Calculated properties

Mg₂ScS₃ (P-3m1, trigonal) by r2SCAN+rVV10 => average volume per atom 17.5 A^3/atom
FePtO₂ (R-3m, rhombohedral) by r2SCANh => average volume per atom 11.4 A^3/atom
MnVO₄ (C2/m, monoclinic) by r2SCAN+U => average volume per atom 11.9 A^3/atom
K4MgP14 (P1), no spin by r²SCAN => average volume per atom 27.6 A^3/atom